Calculated properties

| Crystal | System | Functional | Remark | Initial-state O 1s binding-energy shift (relative to its element's mean in the defect-free film) [eV] | Initial-state O 1s binding-energy shift (relative to the same atom without the defect) [eV] |
|---|---|---|---|---|---|
| InGaZnO$_4$ with an amorphous structure | O atom (of a hydroxyl; neighbours Zn at 2.04 Å (which has 3 O), Ga at 2.06 Å (5 O), Ga at 2.20 Å (5 O); H at 0.977 Å; 0.98 Å from the defect) at interstitial H (charge -1; as a hydroxyl; nearest metals Ga at 2.2 Å, Zn at 2.4 Å, Ga at 2.4 Å, In at 2.9 Å and Ga at 3.0 Å) | r²SCAN | not checked against measurements; a learned potential made the glass; metals trap two of the electrons, and in HSE06 such forms are almost never as stable as charge +1; includes a lasting rearrangement of the glass; without the cell's charged background, about 0.2 eV higher per unit of positive charge; with the core hole its sign may differ | 0.31 | 0.72 |